rhombohedral aluminum carbide in R-3m, v(C)^{×} (5-fold site), 28-site supercell
functional: DFT-LDA
mean outward displacement of first-shell atoms from the defect site: 0.001 Å
max. displacement of host atoms: 0.257 Å

triclinic In2SeS in P1, v(Se)^{×} (site 2 of 4), 32-site supercell
functional: PBE+D3(BJ)
mean outward displacement of first-shell atoms from the defect site: -0.303 Å
max. displacement of host atoms: 0.394 Å